Calculated properties

Formula; Space group; Case; Functional; Remark; Binding energy of interstitial O to the vacancy (positive if they attract, without zero-point energy) [eV]; Binding energy of interstitial O to the vacancy (positive if they attract, with zero-point energy) [eV]
ZrN; Fm3̄m; O bound to the N vacancy, O coordinated by 6 Zr; DFT-r2SCAN; not checked against measurements; 4.01; 4.06